First-principles data

[GGA-PBEsol] Zr5Pb3Se (P63/mcm): line resistivity at 8 nm linewidth and 300 K (square cross-section) = 49.8 μΩ-cm
[r2SCAN+rVV10] Ba2 Hg1 O3 (P-6m2, No. 187): net magnetic moment μ = 0.00 μB per atom
[r2SCAN+rVV10] PbPdTe (P213): V/N = 24.6 A^3/atom
[GGA-PBE] PbO (R-3): D_calc = 7.04 g/cm3, decomposition energy ΔEd (compound minus competing phases) = 65 meV/atom, atomisation energy per atom = 4.06 eV per atom [experimental value: PbO (phase not stated): cohesive energy 661.5 kJ/mol (standard enthalpy of atomisation at 298 K); PbO (red, tetragonal (litharge), P4/nmm): density 9.35 g/cm³ (303 K, X-ray)]